Calculated properties

OsAl (Pm-3m), Ar trapped at a vacancy of Al, Ar next to 7 Al and 4 Os, one Os atom moved from its own site to a site of Al, including the vacancy's formation, Ar taken from Ar gas, removed Al referred to the pure element | DFT-r2SCAN (remark: not checked against measurements) | solution energy (without zero-point energy): 9.44 eV | solution energy (with zero-point energy): 9.48 eV
an extra Ni atom in porous organosilicate glass (SiCOH) with two methyl groups to three Si, charge +2, Fermi level at mid-gap, mean over cells' lowest sites | r2SCAN+rVV10 on r2SCAN geometries (remark: not checked against measurements; the glass is a bond-switching model) | solution energy (against bulk Ni): 4.73 eV | solution energy (against a free Ni atom): -0.12 eV
amorphous-phase Sc2O3, one triplet O2 molecule, energetically preferred site in one glass model, centered 2.09 Å from the nearest atom of the unperturbed network, closest approach O–O at 2.22 Å | r2SCAN+rVV10 (remark: not checked against measurements; a learned potential made the glass; the search can miss sites where the gas takes an electron or reacts; the gas is partly an ion, which semilocal DFT favours; some of the gas's spin passes to the glass) | solution energy (from the free gas, negative if bound): 1.36 eV | zero-point correction to the solution energy: 0.06 eV
cubic TiRu (Pm-3m), substitutional potassium impurity at the ruthenium site (KRu) | PBEsol on r2SCAN geometries (remark: not checked against measurements) | solution energy (against bulk K and bulk Ru): 7.34 eV
hexagonal AlTa2C (P63/mmc), substitutional vanadium impurity at the tantalum site | PBEsol on r2SCAN geometries (remark: not checked against measurements) | solution energy (against bulk V and bulk Ta): 0.20 eV
cubic platinum dialuminide (PtAl2) (Fm-3m), S bound to the Pt vacancy, relative to the defect-free crystal, S adjacent to 8 Al, H2S as S source and H2 as by-product, pure Pt as reservoir for the removed Pt | DFT-r2SCAN (remark: not checked against measurements) | solution energy (without zero-point energy): 1.47 eV | solution energy (with zero-point energy): 1.36 eV
orthorhombic dimolybdenum carbide (Mo2C) (Pbcn), substitutional gold impurity at the carbon site (AuC) | RPBE on r2SCAN geometries (remark: not checked against measurements) | solution energy (against bulk Au and diamond): 6.69 eV
hexagonal tungsten carbide (WC) (P-6m2), substitutional chromium impurity at the tungsten site (CrW) | optB86b-vdW on r2SCAN geometries (remark: not checked against measurements) | solution energy (against bulk Cr and bulk W): 0.73 eV
hexagonal hafnium diboride (HfB2) (P6/mmm), interstitial iridium (Ir(i)) | PBEsol on r2SCAN geometries (remark: not checked against measurements; may not be converged with the cell's size; it pushes an atom of B off its site) | solution energy (against bulk Ir): 8.79 eV
RhAl (Pm-3m), Pd on Al's site, rich limits set by the pure elements or spontaneous vacancies, ignoring other compounds | RPBE on r2SCAN geometries (remark: not checked against measurements; may not be converged with the cell's size) | solution energy (Rh-rich, Pd from bulk Pd): -0.13 eV | solution energy (Al-rich, Pd from bulk Pd): 1.45 eV
trigonal tungsten semicarbide (W2C) (P-31m), substitutional beryllium impurity at the carbon site (BeC), energetically preferred site among the inequivalent ones | RPBE on r2SCAN geometries (remark: not checked against measurements) | solution energy (against bulk Be and diamond): 1.57 eV
hexagonal tantalum disilicide (TaSi2) (P6222), substitutional hafnium impurity at the silicon site (HfSi), element-rich limits at μi = μi(pure element) or where a vacancy formation energy reaches zero, other compounds neglected | optB86b-vdW on r2SCAN geometries (remark: not checked against measurements) | solution energy (Ta-rich, Hf from bulk Hf): 0.99 eV | solution energy (Si-rich, Hf from bulk Hf): 1.67 eV